Rb6PoO6 [R-3] / r2SCAN meta-GGA / zz component of the O electric-field-gradient tensor in its principal axis system: 13.1 ×10²¹ V/m² / EFG asymmetry (O): 0.05 / magnitude of e²qQ/h at the O site: 8.11 MHz / highest O NQR frequency: 2.43 MHz
SrCuSi [P-6m2] / r2SCAN meta-GGA / worst-axis resistivity scaling figure of merit ρ_0 × λ: 62.8 ×10⁻¹⁶ Ω m²
C4H12CaO10 [P-1] / r2SCAN+rVV10 / formation enthalpy: -1.18 eV per atom
HfRuPt2 [P4/mmm] / r2SCAN meta-GGA / PDOS(E_F) of hafnium 5d orbitals per eV per atom of Hf: 0.19 / PDOS(E_F) of ruthenium 4d orbitals per eV per atom of Ru: 1.06 / PDOS(E_F) of platinum 5d orbitals per eV per atom of Pt: 0.42
BaMgZnV2O8 [Iba2] / r2SCAN meta-GGA / band gap pressure coefficient: -2.8 meV/GPa / computed volumetric deformation potential of the energy gap: 0.27 eV / computed a_V (lowest direct gap): 0.26 eV / bulk modulus: 95.6 GPa
Rh2O3 [Pbcn] / r2SCAN meta-GGA / zz component of the Rh electric-field-gradient tensor in its principal axis system: -2.96 ×10²¹ V/m² / EFG asymmetry (Rh): 0.92
ScIr2Si2 [I4/mmm] / r2SCAN meta-GGA / ε_2 at 0.5 eV excluding the intraband (Drude) term: 25 / ε_2 at 0.75 eV excluding the intraband (Drude) term: 25 / ε_2 at 1 eV excluding the intraband (Drude) term: 27 / ε_2 at 1.25 eV excluding the intraband (Drude) term: 22 / ε_2 at 1.5 eV excluding the intraband (Drude) term: 17 / ε_2 at 2 eV excluding the intraband (Drude) term: 15
La6FeIn2 [P-62m] / r2SCAN meta-GGA / electron occupation of the 5d subshell per lanthanum atom: 2.2 / occupied La 5d band centre relative to E_F: -1.21 eV / electron occupation of the 4f subshell per lanthanum atom: 0.1 / occupied La 4f band centre relative to E_F: -0.80 eV / electron occupation of the 3d subshell per iron atom: 6.6 / occupied Fe 3d band centre relative to E_F: -2.53 eV
TlBr2 [I41/a] / r2SCAN+rVV10 / basal-plane hole effective mass: 4.0 m_0 / effective hole mass along the crystallographic c axis: 3.1 m_0
Ga2Se2S [Cc] / r2SCAN + spin-orbit coupling / energy separation of the spin-split valence bands: 11 meV / conduction-band spin splitting: 0.00 meV / spin-splitting coefficient α for conduction electrons: 0.10 eV Å
ThPaO4 [R-3m] / r2SCAN meta-GGA / magnetic moment: 0.17 μB/atom
Sr2Pt2Sb [C2/c] / r2SCAN+rVV10 / stiffness coefficient c44: 33.8 GPa / stiffness coefficient c55: 39.6 GPa / stiffness coefficient c66: 35.5 GPa / stiffness coefficient c15: -7.1 GPa / stiffness coefficient c25: 3.9 GPa / stiffness coefficient c35: -8.2 GPa
Y3Pd12Bi [P4/mmm] / r2SCAN meta-GGA / shear modulus μ: 56.3 GPa / elastic modulus (E): 149 GPa / Poisson's ratio: 0.32 / theoretical density: 10.6 g/cm³ / bulk modulus: 140 GPa / elastic anisotropy (universal index): 0.26
Ca4NiSn8 [Pmm2] / r2SCAN meta-GGA / ε_2 at 3 eV excluding the intraband (Drude) term: 11 / ε_2 at 5 eV excluding the intraband (Drude) term: 5.3
AlVO3 [Pnma] / r2SCAN+U shifted to the HSE06 gap / static refractive index n(0): 2.10 / optical permittivity ε_opt: 4.39 / 589 nm refractive index: 2.16 / static electronic birefringence: 0.114 / Δn at 589 nm: 0.136 / Abbe number: 20
CoPt3Te8 [C2/m] / r2SCAN+rVV10 / electron occupation of the 5p subshell per tellurium atom: 4.1 / occupied Te 5p band centre relative to E_F: -3.72 eV
Tl2ThBr6 [P21/c] / r2SCAN+rVV10 / energy separation ΔE to the next valence band: 0.00 eV
K2RhCl6 [Fm-3m] / r2SCAN+rVV10 / volume: 24.4 Å³ per atom
Hf2ZnN [Cmcm] / r2SCAN meta-GGA / reflectance (λ = 450 nm): 50 % / reflectance (λ = 550 nm): 54 % / reflectance (λ = 633 nm): 53 % / reflectance (λ = 650 nm): 53 %
Cu13Ge2 [P-1] / r2SCAN meta-GGA / incompressibility: 150 GPa
Ni4PtSe8 [C2/m] / r2SCAN meta-GGA / Drude plasma frequency: 2.93 eV / RMS Fermi velocity: 3.30 ×10⁵ m/s / ρλ: 20.5 ×10⁻¹⁶ Ω m² / ω_p,min: 2.67 eV / maximum plasma energy ħω_p: 3.18 eV / ρλ along the most favorable axis: 18.2 ×10⁻¹⁶ Ω m²
C8H15NO2 [P-1] / r2SCAN+rVV10 / stiffness coefficient c24: 2.1 GPa / stiffness coefficient c25: 0.5 GPa / stiffness coefficient c26: -1.2 GPa / stiffness coefficient c34: 2.3 GPa / stiffness coefficient c35: 2.9 GPa / stiffness coefficient c36: -0.7 GPa
Nb5Se8 [P63/mmc] / r2SCAN meta-GGA / minimum niobium–selenium bond distance d_min: 2.58 Å
BaNbS3 [Pm-3m] / r2SCAN meta-GGA / ε_2 at 0.5 eV excluding the intraband (Drude) term: 1.5 / ε_2 at 0.75 eV excluding the intraband (Drude) term: 0.40 / ε_2 at 1 eV excluding the intraband (Drude) term: 0.23 / ε_2 at 1.25 eV excluding the intraband (Drude) term: 0.25 / ε_2 at 1.5 eV excluding the intraband (Drude) term: 0.43 / ε_2 at 2 eV excluding the intraband (Drude) term: 2.2